First-principles data

We ran rev-vdW-DF2 on the band of the bend of OH bonded to Si (mixed with the motion of the slab's own bonds; the higher in wavenumber of 2 such; one mode per cell) on dried amorphous SiO2, with strained, exposed Si and 1.4 free OH per nm² (1.5 nm² cell) (remark: such values missed their lab check in r2SCAN+rVV10; one small patch, and a learned potential made the glass) and found that its harmonic frequency ω is 851 cm^-1.